DFT results

When Hg3Bi2P4 (Pm) is calculated with r2SCAN+rVV10, the calculated E_gap is 0.00 eV. We ran r2SCAN on MnCo2Ir (Pmmm) and found that its total magnetic moment per atom is 1.00 μB/atom. We ran r2SCAN on Mn3Ir5Al4 (P4mm) and found that its cell volume per atom is 13.7 Å^3/atom. When KInTe2 (I4/mcm) is calculated with r2SCAN+rVV10, the mass density is 5.01 g cm⁻³, the decomposition energy (negative if stable) is -93 meV/atom and the energy of cohesion is 3.03 eV per atom. When NiAlTaO6 (P2/c) is calculated with r2SCAN+U, the formation energy from the elements is -2.42 eV per atom. When GaTi4SbO12 (P2/m) is calculated with r2SCANh, the calculated band gap with SOC is 3.47 eV, the mass density is 5.03 g cm⁻³ and the decomposition energy (negative if stable) is 18 meV/atom. We ran r2SCAN on AuGeN (C2/m) and found that its total magnetic moment per atom is 0.00 μB/atom. We ran r2SCAN+U on PdTiO2 (Pmma) and found that its mass density is 6.18 g cm⁻³, its decomposition energy (negative if stable) is 106 meV/atom and its DOS at the Fermi level is 0.34 per eV per atom.